Within r2SCAN, an In atom (bonded to 4 O; to 6 O without the defect; 3.09 Å from the defect) at an O vacancy holding two H (charge 0; as two H on metals; the missing O was bonded to 4 In; nearest metals In at 1.8 Å, In at 2.4 Å, In at 2.5 Å, In at 3.1 Å and In at 3.7 Å) in amorphous In2O3 (remark: not checked against measurements; a learned potential made the glass; with the core hole its sign may differ) is found to have an initial-state contribution to the In 1s binding energy shift from the average over In atoms in the defect-free film of 0.54 eV and an initial-state ΔBE(In 1s) vs. the same atom without the defect of 0.39 eV.

Interstitial Mo in monoclinic HfO2 in P21/c (charge +3, spin 1/2, about C1 symmetry, nucleus: Mo with 7 O at 2.03 to 2.29 Å and 1 Hf at 2.50 Å, part of the defect and with the most spin) was studied in DD-PBE0 on HSE06 geometries (remark: transition-metal guests' couplings missed their lab check; the orbital term is left out, and may be large), where its isotropic ⁹⁵Mo hyperfine coupling a equals 49.3 MHz and its axial ⁹⁵Mo hyperfine coupling b (A∥ = a + 2b) equals -25.5 MHz.

Within rev-vdW-DF2, NO adsorbed on Pt(111) is found to have a ΔE_ZPE upon adsorption of 0.07 eV, an adsorbate net charge from Bader charge analysis of -0.38 e, a work function change upon adsorption at one adsorbate per 1.29 nm² of 0.05 eV and a maximum harmonic vibrational wavenumber of the adsorbate of 1481 cm-1.

Within r²SCAN on HSE06 geometries, a defect pair of substitutional nitrogen on the oxygen site and a hydrogen interstitial (N_O–Hᵢ) in anatase titanium dioxide (charge +1, spin 1/2, about Cs symmetry, nucleus: O with 3 Ti at 1.92 to 2.05 Å, 2.55 Å from the atom with the most spin, mean of 2 alike) (remark: this charge is never the stable one; in a test radical the isotropic part was over 25% off the all-electron value) is found to have an isotropic part of the ¹⁷O hyperfine tensor of -16.8 MHz and a ¹⁷O anisotropic hfi parameter (A∥ − a)/2 of -9.40 MHz.

Within PBEsol on HSE06 geometries, interstitial N in 4H-SiC in P63mc (4H polytype, charge 0, spin 1/2, about Cs symmetry, nucleus: C with 4 Si at 1.84 to 1.89 Å, 3.83 Å from the atom with the most spin) is found to have a ¹³C Fermi contact term a of 14.8 MHz, a dipolar ¹³C hyperfine coupling constant T (A∥ = a_iso + 2T) of 1.98 MHz and a net spin within the atom's Voronoi cell of 0.019 electrons.

Within PW6B95-D3(BJ)//ωB97X-D3(BJ), the exchange reaction NbF₅(g) + Al(CH₃)₃(g) → Nb(CH₃)F₄(g) + Al(CH₃)₂F(g) (remark: not checked against measurements) is found to have a relative enthalpy ΔH of the singlet TS in step 2 of 2 at 298 K (separated reactants as zero) of -84.6 kJ mol⁻¹.

Within r²SCAN+rVV10, a single Cr atom on unsupported pristine single-layer graphene at 6% equibiaxial tensile strain (remark: this method missed its lab check) is found to have a binding energy at the most stable site, relative to the free atom (positive = bound) of 0.80 eV, an E_TS − E_free atom for penetration through the sheet of 2.37 eV, an energy at the most stable site relative to bulk Cr of 2.95 eV and an energy at the through-sheet saddle point with respect to bulk chromium of 6.12 eV.

the gas-phase reaction Hf(MeCp)2(CH3)2 + SiH3OH → Hf(OSiH3)(MeCp)2(CH3) + CH4 (second reactant: a molecular model of a lone silanol, in its smallest model; surface modeled: silica) was studied in transition-state theory with Eckart tunneling on r²SCAN-D4//ωB97X-D3(BJ) (remark: not checked against measurements), where its common logarithm of the high-pressure limiting rate coefficient in cm³ molecule⁻¹ s⁻¹ at 100 °C equals -17.1, its common logarithm of the high-pressure limiting rate coefficient in cm³ molecule⁻¹ s⁻¹ at 200 °C equals -16.9, its common logarithm of the high-pressure limiting rate coefficient in cm³ molecule⁻¹ s⁻¹ at 300 °C equals -16.8 and its common logarithm of the high-pressure limiting rate coefficient in cm³ molecule⁻¹ s⁻¹ at 400 °C equals -16.7.

A Ga atom (bonded to 4 O; 3.78 Å from the defect) at an O vacancy holding two H (charge 0; as two H on metals; the missing O was bonded to 2 Ga and 1 Zn; nearest metals Ga at 1.7 Å, Ga at 1.9 Å, Zn at 2.0 Å, Zn at 3.8 Å and In at 3.9 Å) in InGaZnO₄ (amorphous) was studied in LAK on r²SCAN geometries (remark: such values missed their lab check; a learned potential made the glass), where its ⁷¹Ga quadrupolar coupling constant C_Q equals 10.3 MHz.

Within optB88-vdW//rev-vdW-DF2, the reaction Ru(cyclo[CH2CHCHCHCHCH])* → Ru* + cyclo[CH2CHCHCHCHCH]* on Ru/Si-terminated CsCl-type RuSi(110) (remark: the same calculation in rev-vdW-DF2 missed its lab check; a much lower path may exist; DFT didn't follow the whole path) is found to have a forward activation barrier from the adsorbed reactant of 1.77 eV.

Within r2SCAN, an O atom (bonded to 1 Ga and 2 Zn; 3.03 Å from the defect) at an O vacancy holding one H (charge +1; as H on metal; the missing O was bonded to 1 In, 1 Ga and 1 Zn; nearest metals Ga at 1.6 Å, In at 2.1 Å, Zn at 2.4 Å, Zn at 3.2 Å and Zn at 3.3 Å) in amorphous In-Ga-Zn oxide (In:Ga:Zn = 1:1:2) (remark: such values missed their lab check; a learned potential made the glass) is found to have an oxygen-17 quadrupolar coupling C_Q of 4.59 MHz and an electric field gradient asymmetry parameter of 0.75.

Within r²SCAN+rVV10, layered hexagonal (held flat) GaN with Yb on 4.17% of the cation sites (stress-free, one quasi-random Ga46Yb2N48 cell) (remark: not checked against measurements) is found to have an energy relative to the wurtzite phase of 454.2 meV per formula unit.

H atom loss from gas-phase CH₂=CHCN to form CH₂CCN (parent molecule: acrylonitrile) was studied in B2GP-PLYP-D3(BJ)//ωB97X-D3(BJ) (remark: not checked against measurements; spin-contaminated), where its bond dissociation energy at 0 K equals 4.53 eV.

zinc interstitial in amorphous Ta₅₀Si₂₀N₃₀ (inserted into the largest voids, then relaxed, average over sites) was studied in r2SCAN (remark: a learned potential made the glass), where its Zn Bader charge in the transition state for the lowest-barrier migration hop equals -0.26 e, its volume assigned to zinc by Bader partitioning at the transition state of the lowest-activation-energy hop equals 14.4 Å^3, its Zn magmom at the transition state of the easiest hop equals 0.0 μ_B and its NN distance of Zn (saddle point, lowest-barrier hop) equals 2.25 angstrom.

layered hexagonal GaN (layers constrained to be planar) doped with 6.25% Zn on the cation sublattice and charge-compensated by 2.08% vacancies on the N sublattice (relaxed lattice parameters and positions (zero stress), one Ga₄₅Zn₃N₄₇ SQS, no configurational averaging) was studied in HSE06 on r²SCAN+rVV10 geometries (remark: not checked against measurements), where its VBO vs. wurtzite phase, anion-site alignment equals 0.42 eV and its conduction band edge position relative to the wurtzite conduction band edge, aligned at the anions equals 0.18 eV.

Within HSE06 on r²SCAN geometries, a Zn atom (bonded to 4 O at 1.91 to 2.01 Å) in a-InGaZnO (In:Ga:Zn = 2:1:1) (defect-free quenched configuration #3) (remark: such values missed their lab check; a learned potential made the glass) is found to have a ⁶⁷Zn quadrupolar coupling constant C_Q of -18.0 MHz.